Simulation summary

Formula  Symmetry  Method  Mean atomic volume [Å^3/atom]
hexagonal lanthanum tantalum selenide (LaTa$_{3}$Se$_{6}$)  P6$_{3}$/mcm  r²SCAN+rVV10  23.3
hexagonal rubidium scandium zirconium oxide (RbSc$_{9}$Zr$_{4}$O$_{2}$)  P$\bar{6}$m2  r2SCAN  22.0
triclinic Cu$_{6}$Mg$_{3}$Zn$_{4}$Al$_{4}$Se$_{16}$  P1  r2SCAN  22.3
Fe4AlSi3  Im-3m  r2SCAN  10.4
monoclinic ScGeTe$_{3}$  P2$_{1}$/m  r²SCAN+rVV10  29.7
trigonal tantalum tin carbide (Ta$_{2}$Sn$_{2}$C)  P$\bar{3}$m1  r2SCAN  19.0
tetragonal CdInAlGeP$_{4}$  I$\bar{4}$  HSE06  22.6
monoclinic cesium indium sulfide (CsInS$_{2}$)  C2/c  HSE06  32.6